AlAs<sub>2</sub>Ga in P-4m2, lattice parameters set to AlGaP<sub>2</sub> values by PBE (remark: without LO-TO splitting) → highest optical phonon frequency at Γ 408 cm^-1